Computed values

We ran r2SCAN on cubic Rb₂Se (-1.5% biaxial strain in the (001) plane) and found that its energy relative to the unstrained cell is 1.772 meV/atom and its mean in-plane stress, positive in tension is -0.425 GPa. We ran rSCAN on zinc blende AlP [F4̄3m] (-1% biaxial strain in the (001) plane) and found that its energy relative to the unstrained cell is 1.827 meV/atom and its mean in-plane stress, positive in tension is -1.441 GPa. When fcc Cu (+3% uniaxial strain along [111], other dimensions held) is calculated with PET-OMat-S (machine-learned potential), the energy relative to the unstrained cell is 7.446 meV/atom and the uniaxial stress, positive in tension is 6.455 GPa. We ran PBEsol+D3 on carobbiite (KF) (+2% biaxial strain in the (001) plane) and found that its energy relative to the unstrained cell is 2.668 meV/atom and its mean in-plane stress, positive in tension is 1.402 GPa. We ran r2SCAN+rVV10 on hexagonal GeSiC₂ [P6̄m2] (+0.75% shear strain between [11-20] and [0001]) and found that its energy relative to the unstrained cell is 0.022 meV/atom and its shear stress is 0.058 GPa. We ran GFN1-xTB (tight binding) on zinc blende InP (+1% biaxial strain in the (110) plane) and found that its energy relative to the unstrained cell is 1.830 meV/atom and its mean in-plane stress, positive in tension is 1.109 GPa. We ran PET-OMAD-S (machine-learned potential) on diamond cubic Sn (-2% biaxial strain in the (001) plane) and found that its energy relative to the unstrained cell is 4.995 meV/atom and its mean in-plane stress, positive in tension is -1.098 GPa. When purple plague (AuAl₂) (+1.6% biaxial strain in the (110) plane) is calculated with PET-OMat-S (machine-learned potential), the energy relative to the unstrained cell is 0.271 meV/atom and the mean in-plane stress, positive in tension is 0.448 GPa. When tetragonal ScInN₂ (scandium indium nitride) [P4/mmm] (-1% biaxial strain in the (001) plane) is calculated with PBEsol, the energy relative to the unstrained cell is 2.968 meV/atom and the mean in-plane stress, positive in tension is -3.885 GPa. When fcc Ir [Fm-3m] (+1.5% biaxial strain in the (001) plane) is calculated with GFN1-xTB (tight binding), the energy relative to the unstrained cell is 8.879 meV/atom and the mean in-plane stress, positive in tension is 5.383 GPa. We ran PBE on hexagonal ZnS (+0.75% biaxial strain in the (0001) plane) and found that its energy relative to the unstrained cell is 0.976 meV/atom and its mean in-plane stress, positive in tension is 1.054 GPa. When wurtzite AlN [P6₃mc] (+2% biaxial strain in the (0001) plane) is calculated with PET-MAD-S 1.6+D3(BJ) (machine-learned potential), the energy relative to the unstrained cell is 10.94 meV/atom and the mean in-plane stress, positive in tension is 8.184 GPa. We ran PET-MAD-S 1.6 (machine-learned potential) on NaCl-type LaS (+3% biaxial strain in the (001) plane) and found that its energy relative to the unstrained cell is 27.01 meV/atom and its mean in-plane stress, positive in tension is 5.138 GPa. We ran PET-MAD-S 1.6 (machine-learned potential) on CaF2-type PtGa₂ (-3% biaxial strain in the (110) plane, other dimensions held) and found that its energy relative to the unstrained cell is 22.97 meV/atom and its mean in-plane stress, positive in tension is -7.760 GPa. When CsCl-type MgAg (+1.5% biaxial strain in the (001) plane) is calculated with EAM (force field), the energy relative to the unstrained cell is -0.158 meV/atom and the mean in-plane stress, positive in tension is -0.046 GPa. We ran PET-OMAD-S (machine-learned potential) on NaYSe2 [R-3m] (-1.6% biaxial strain in the (0001) plane) and found that its energy relative to the unstrained cell is 3.825 meV/atom and its mean in-plane stress, positive in tension is -1.542 GPa.